First-principles data

| compound | symmetry | functional | remark | E − E_rutile [meV/atom] |
|---|---|---|---|---|
| fluorite-type CrO2 | Fm-3m, no. 225 | DFT-r2SCAN | doubtful: it includes the strain energy of another functional's geometry | 246.5 |
| pyrite-type MgF2 | - | SevenNet-l3i5 (machine-learned potential) | - | 67.89 |
| tetragonal GeO2 | I4/m, no. 87 | r2SCAN+D3(BJ) | doubtful: it includes the strain energy of another functional's geometry | 82.52 |
| cubic RuO2 | Fm-3m, no. 225 | DFT-PBEsol | - | 166.4 |
| trigonal SnO2 | P3221, no. 154 | DFT-PBE | - | 314.9 |
| CaCl2-type PtO2 | - | DFT-r2SCAN | - | -40.47 |
| fluorite TiO2 | - | WC | doubtful: it includes the strain energy of another functional's geometry | 226.4 |
| HfO2 | P3121 | DFT-PBE | - | 251.2 |
| MoO2 | Fm-3m | PET-OMat-S (machine-learned potential) | - | -18.08 |